Simulation summary

Formula & System & Functional & Remark & Transition level above valence band of 4H-SiC (0/-1) [eV] & Transition level above valence band of 4H-SiC (0/-2) [eV] \\
\hline
an O vacancy with added 2 H near the interface of SiO2 on 4H-SiC(11-20) & 0.6 Å into the amorphous SiO2 from interface 1 & HISS & one site in one model; one charge is only metastable; the passivant doesn't stay bonded at the defect; the same calculation in HSE06 missed its lab check & 4.64 & 4.29 \\